First-principles data

MoB3 in R-3m | hybrid DFT (HSE06) | density of states within about 0.4 eV of the Fermi level: 0.085 states/eV per atom